Within PBEsol ΔSCF on r²SCAN+rVV10 geometries, a surface Al atom (bonded to 4 O, and to Br of the adsorbate; 1.4 Å below the adsorbate-free surface's top heavy atom) beside reacted SiBr4 (split into Br3HOSi (with OH from the slab, with no bond to the surface) and Br (on Al)) on a-Al₂O₃ with OH coverage of 7.2 nm⁻² (areal coverage of 0.90 per square nanometer) (remark: its lab check passed, but had no case like this; one small patch, and a learned potential made the glass; the surface is metastable, as it has a lower form; other products may be lower) is found to have a ΔBE(Al 2p3/2) vs. the substrate peak of 0.50 eV.